Simulation summary

Within optB88-vdW//rev-vdW-DF2, the reaction N2H4* → NH2NH* + H* on Mo(321) precovered with 9.0 CO per nm² (1.11 nm² cell) (remark: the same calculation in rev-vdW-DF2 missed its lab check on clean surfaces' barriers; the layer has a lower arrangement that the search missed; counts from the reactant's rearranged layer; the search may have missed a lower arrangement of the layer) is found to have a TS energy shift, covered minus clean surface, gas-referenced of 0.13 eV.
Within rev-vdW-DF2, the reaction Ir(C2H4)2(acac)* → Ir(C2H4)2* + acac* on Ir(111) precovered with 23.0 B per nm² (1.61 nm² cell, acac: acetylacetonate) (remark: this method missed its lab check on clean surfaces' barriers; the layer has a lower arrangement that the search missed; the barrier may be too high, as the path starts above the reactants' lowest state; the search may have missed a lower arrangement of the layer; the saddle is mainly another motion than the bond's breaking; the clean surface's value is doubtful) is found to have a TS energy shift, covered minus clean surface, gas-referenced of -0.03 eV.
the dissociation of adsorbed CH3OH into adsorbed CH2OH and H on F-precovered Rh(111) (11.9 F atoms per nm²) (surface cell area 1.01 nm²) was studied in rev-vdW-DF2 (remark: this method missed its lab check on clean surfaces' barriers; the barrier may be too high, as the path starts above the reactants' lowest state; only an estimate, as no saddle converged; it binds differently on the clean surface), where its TS energy shift, covered minus clean surface, gas-referenced equals 0.07 eV.
Within RPBE//rev-vdW-DF2, the reaction H2O* + O* → 2 OH* on Al/Rh-terminated RhAl(110) precovered with 6.9 Al(CH3) per nm² (surface cell area 1.01 nm²) (remark: the surface itself rearranges; the layer rearranges into a higher form than its reference, and a lower one may exist; it binds differently on the clean surface) is found to have a TS energy shift, covered minus clean surface, gas-referenced of 2.19 eV.
Within rev-vdW-DF2, the reaction Ru(MeCp)2* → Ru(MeCp)* + (MeCp)* on Ru(0001) precovered with 1.3 (MeCp) per nm² (surface cell area 1.59 nm²) (remark: this method missed its lab check on clean surfaces' barriers; the clean surface was searched harder than the layer; DFT didn't follow the whole path; the clean surface's value is doubtful) is found to have a TS energy shift, covered minus clean surface, gas-referenced of 0.54 eV.
the reaction Ti(N(CH3)2)3(Cp)* → Ti(N(CH3)2)3* + (Cp)* on Si-terminated C54-TiSi2(111) precovered with 3.3 N(CH3)2 per nm² (surface cell area 1.82 nm²) was studied in optB88-vdW//rev-vdW-DF2 (remark: the same calculation in rev-vdW-DF2 missed its lab check on clean surfaces' barriers; it binds differently on the clean surface), where its TS energy shift, covered minus clean surface, gas-referenced equals 1.53 eV.
Within r²SCAN+rVV10//rev-vdW-DF2, SiCl4(ad) → SiCl3(ad) + Cl(ad) on RuSi(110) (CsCl prototype, Ru/Si-terminated) with TMM precoverage 2.1 nm⁻² (0.97 nm² cell, tmm: trimethylenemethane) (remark: the same calculation in rev-vdW-DF2 missed its lab check on clean surfaces' barriers; DFT didn't follow the whole path; the clean surface's value is doubtful) is found to have a TS energy shift, covered minus clean surface, gas-referenced of 0.09 eV.
the reaction Ni(CH2CHCH2)(Cp)* → Ni(cyclo[CCHCHCHCH])(CH2CHCH2)* + H* on Si-terminated NiSi2(111) precovered with 15.6 Ni per nm² (surface cell area 1.15 nm²) was studied in rev-vdW-DF2 (remark: this method missed its lab check on clean surfaces' barriers; it binds differently on the clean surface), where its TS energy shift, covered minus clean surface, gas-referenced equals -0.71 eV.
Within optB88-vdW//rev-vdW-DF2, the reaction Ni(iPr-amd)2* → Ni(CH3CH(CH2)NC(CH3)NCH(CH3)CH3)(iPr-amd)* + H* on Al/Ni-terminated NiAl(110) precovered with 4.9 C2H5 per nm² (1.64 nm² cell, iPr-amd: N,N'-diisopropylacetamidinate) (remark: the same calculation in rev-vdW-DF2 missed its lab check on clean surfaces' barriers; the barrier may be too high, as the path starts above the reactants' lowest state; the clean surface was searched harder than the layer; it binds differently on the clean surface) is found to have a TS energy shift, covered minus clean surface, gas-referenced of 2.24 eV.
Within r²SCAN+rVV10//rev-vdW-DF2, the reaction Cu(Me-amd)* → Cu* + Me-amd* on Al-terminated θ-CuAl2(001) precovered with 6.2 C2H5 per nm² (1.46 nm² cell, Me-amd: N,N'-dimethylacetamidinate) (remark: the same calculation in rev-vdW-DF2 missed its lab check on clean surfaces' barriers; the layer has a lower arrangement that the search missed; the barrier may be far too high, as the path may not begin at the reactant's lowest pose; the saddle has no imaginary mode on a rigid slab; the surface itself rearranges; the clean surface was searched harder than the layer) is found to have a TS energy shift, covered minus clean surface, gas-referenced of 1.59 eV.
the SiH2Cl–H bond-breaking step SiH3Cl* → SiH2Cl* + H* on Si-terminated t-WSi2(112) with 4.8 CH3 nm⁻² preadsorbed (surface cell area 1.24 nm²) was studied in RPBE//rev-vdW-DF2 (remark: the surface itself rearranges; the layer rearranges into a higher form than its reference, and a lower one may exist; the clean surface's value is doubtful; it binds differently on the clean surface), where its TS energy shift, covered minus clean surface, gas-referenced equals 1.67 eV.
Within RPBE//rev-vdW-DF2, the reaction Ta(CH3)3Cl2* → Ta(CH3)3Cl* + Cl* on Si-terminated TaSi2(10-12) precovered with 6.5 I per nm² (1.53 nm² cell) (remark: the saddle has no imaginary mode on a rigid slab; the surface itself rearranges; the layer rearranges into a higher form than its reference, and a lower one may exist; the search may have missed a lower arrangement of the layer; the saddle is mainly another motion than the bond's breaking; it binds differently on the clean surface) is found to have a TS energy shift, covered minus clean surface, gas-referenced of 1.89 eV.
the reaction SiH3Cl* → SiH2Cl* + H* on Si-terminated Mo3Si(110) precovered with 7.4 Br per nm² (1.35 nm² cell) was studied in RPBE//rev-vdW-DF2 (remark: the layer rearranges into a higher form than its reference, and a lower one may exist; it binds differently on the clean surface), where its TS energy shift, covered minus clean surface, gas-referenced equals 2.69 eV.
the reaction SiH2Cl2* → SiH2Cl* + Cl* on Si-terminated NbSi2(10-12) precovered with 13.7 Si per nm² (1.53 nm² cell) was studied in optB88-vdW//rev-vdW-DF2 (remark: the same calculation in rev-vdW-DF2 missed its lab check on clean surfaces' barriers; the layer has a lower arrangement that the search missed; it binds differently on the clean surface), where its TS energy shift, covered minus clean surface, gas-referenced equals 0.65 eV.
the reaction Pt(CH3)2(CO)2* → Pt(CH3)2(CO)* + CO* on Si-terminated PtSi(011) (axes b < a < c) precovered with 17.7 Pt per nm² (surface cell area 1.58 nm²) was studied in optB88-vdW//rev-vdW-DF2 (remark: the same calculation in rev-vdW-DF2 missed its lab check on clean surfaces' barriers; the clean surface's value is doubtful), where its TS energy shift, covered minus clean surface, gas-referenced equals -1.55 eV.
Within rev-vdW-DF2, the reaction ScCp3* → Sc(cyclo[CCHCHCHCH])Cp2* + H* on Al/Sc-terminated Al3Sc(111) precovered with 2.5 (Cp) per nm² (surface cell area 2.03 nm²) (remark: this method missed its lab check on clean surfaces' barriers; the surface itself rearranges; only an estimate, as no saddle converged) is found to have a TS energy shift, covered minus clean surface, gas-referenced of 0.41 eV.
the reaction RhF6* + H* → RhF5* + HF* on Si-terminated MnP-type RhSi(011) (axes b < a < c) precovered with 12.6 H per nm² (1.58 nm² cell) was studied in r²SCAN+rVV10//rev-vdW-DF2 (remark: the same calculation in rev-vdW-DF2 missed its lab check on clean surfaces' barriers; the layer rearranges into a higher form than its reference, and a lower one may exist; only an estimate, as no saddle converged; the clean surface's value is doubtful), where its TS energy shift, covered minus clean surface, gas-referenced equals 1.85 eV.
Within rev-vdW-DF2, the transfer of one iodine atom from AlI3* to the surface, leaving AlI2*, on F-modified IrAl(110) (Al/Ir-terminated, 9.8 preadsorbed F/nm²) (surface cell area 1.02 nm²) (remark: this method missed its lab check on clean surfaces' barriers; the layer has a lower arrangement that the search missed; the barrier may be too high, as the path starts above the reactants' lowest state; the saddle has no imaginary mode on a rigid slab; the surface itself rearranges; the layer rearranges into a higher form than its reference, and a lower one may exist; the search may have missed a lower arrangement of the layer; may include a further rebuilding of the surface; the clean surface's value is doubtful) is found to have a TS energy shift, covered minus clean surface, gas-referenced of 0.21 eV.
Within r²SCAN+rVV10//rev-vdW-DF2, the reaction SiH3Cl* → SiH2Cl* + H* on Si-terminated tetragonal MoSi2(112) precovered with 16.9 F per nm² (1.24 nm² cell) (remark: the same calculation in rev-vdW-DF2 missed its lab check on clean surfaces' barriers; the layer has a lower arrangement that the search missed; the surface itself rearranges; the layer rearranges into a higher form than its reference, and a lower one may exist; may include a further rebuilding of the surface; it binds differently on the clean surface) is found to have a TS energy shift, covered minus clean surface, gas-referenced of 1.29 eV.
Within RPBE//rev-vdW-DF2, the reaction H2* + Cl* → HCl* + H* on Al-terminated γ-TiAl(110) precovered with 11.0 Cl per nm² (1.37 nm² cell) (remark: the layer has a lower arrangement that the search missed; the barrier may be too high, as the path starts above the reactants' lowest state; the surface itself rearranges; the layer rearranges into a lower form than its reference; may include a further rebuilding of the surface; the layer is metastable) is found to have a TS energy shift, covered minus clean surface, gas-referenced of 1.82 eV.
the reaction Si2Cl6* → 2 SiCl3* on Ni/Si-terminated NiSi(111) precovered with 1.9 acac per nm² (1.54 nm² cell, acac: acetylacetonate) was studied in r²SCAN+rVV10//rev-vdW-DF2 (remark: the same calculation in rev-vdW-DF2 missed its lab check on clean surfaces' barriers; DFT didn't follow the whole path; the clean surface's cell may differ in width; the clean surface's value is doubtful; further bonds break past the saddle; it binds differently on the clean surface), where its TS energy shift, covered minus clean surface, gas-referenced equals 0.49 eV.
the reaction SiCl4* → SiCl3* + Cl* on Ni-terminated δ-Ni2Si(100) (axes b < a < c) precovered with 2.9 PF3 per nm² (1.05 nm² cell) was studied in rev-vdW-DF2 (remark: this method missed its lab check on clean surfaces' barriers; the layer rearranges into a higher form than its reference, and a lower one may exist; the saddle is mainly another motion than the bond's breaking; the clean surface's value is doubtful), where its TS energy shift, covered minus clean surface, gas-referenced equals 0.35 eV.
Within optB88-vdW//rev-vdW-DF2, AlH(CH3)2* → Al(CH3)2* + H* over Al-terminated RuAl(100) in the presence of 2.5 acetylacetonate (acac) per nm² (1.61 nm² cell, acac: acetylacetonate) (remark: the same calculation in rev-vdW-DF2 missed its lab check on clean surfaces' barriers; the barrier may be too high, as the path starts above the reactants' lowest state; the layer rearranges into a higher form than its reference, and a lower one may exist; the clean surface's cell may differ in width) is found to have a TS energy shift, covered minus clean surface, gas-referenced of 0.92 eV.